Calculated properties

C₈H₁₂N₂O₃ (space group P2₁, #4) by r²SCAN+rVV10 → volume 7.5 Å³ per atom